Simulation summary

[HISS+SOC] Sc2PBi (space group P63/mmc): density of states within about 0.2 eV of the Fermi level = 0.229 states/eV per atom